Calculated properties

- ordered Ta₀.₅Nb₀.₅B(111) slab in Amm2: GGA-PBEsol surface energy 3.45 J/m²
- ordered W₀.₈₇₅Mo₀.₁₂₅(123̄2) slab in R3̄m: r2SCAN meta-GGA surface energy 3.64 J/m²
- Sc₆O₅F₈(100) slab in Cm: r²SCAN+rVV10 surface energy 0.38 J/m²
- Mg₂ZnN₂(110) slab in I4/mmm: r2SCAN meta-GGA surface energy 0.72 J/m²
- BaLaAlTiO₆(001) slab in P4mm: r2SCAN meta-GGA (remark: may be polar) surface energy 1.27 J/m²
- La₃YSi₄O₁₃(100) slab in P1̄: r2SCAN meta-GGA (remark: perhaps lowered by a distortion) surface energy 0.83 J/m²
- Na₃Ta₇N₁₂(133̄) slab in C2/m: r2SCAN meta-GGA surface energy 1.03 J/m²
- lanthanum(III) molybdate (La₂Mo₃O₁₂) in P4̄2₁m, (001) face: r2SCAN meta-GGA surface energy 0.50 J/m²
- Li₂MgSnSe₄(011) slab in Aem2: r²SCAN+rVV10 surface energy 0.65 J/m²
- OsSiTe(100) slab in P2₁/c: r2SCAN meta-GGA surface energy 1.15 J/m²
- Sr₃LuScO₆(101̄0) slab in R3̄c: r2SCAN meta-GGA surface energy 1.25 J/m²
- LiSc₃Sb₂Te₂(0001) slab in R3̄m: r2SCAN meta-GGA surface energy 0.28 J/m²
- Ba₂SrSiO₅(211) slab in I4/mcm: r2SCAN meta-GGA (remark: may be polar) surface energy 0.82 J/m²
- LiSn₄S₈(111) slab in F4̄3m: r2SCAN meta-GGA surface energy 0.15 J/m²
- LuGeSe₃(0001) slab in P3̄1c: r²SCAN+rVV10 surface energy 0.14 J/m²
- Ba5O4Te in Cmcm, (131) surface: r2SCAN meta-GGA surface energy 0.40 J/m²
- Sr₄Ag₂O₅(102̄) slab in C2/m: r2SCAN meta-GGA surface energy 0.69 J/m²
- CsZn₄Ga₅Te₃Se₉(11̄0) slab in P1: r²SCAN+rVV10 surface energy 0.49 J/m²
- Zr₈ZnAl₅(112) slab in Cmmm: r2SCAN meta-GGA surface energy 1.99 J/m²
- CuAl₂PN₄(101) slab in I4̄: r²SCAN+rVV10 surface energy 2.52 J/m²
- Y₂CrB₆(130) slab in Pbam: r2SCAN meta-GGA surface energy 2.76 J/m²
- SrCaSiO4 in P21/c, (100) surface: r²SCAN+rVV10 surface energy 1.10 J/m²
- YTaN₂(110) slab in Pnma: r2SCAN meta-GGA surface energy 1.81 J/m²
- La₁₂W₄O₂₅Cl₁₀(010) slab in P1: r²SCAN+rVV10 surface energy 0.66 J/m²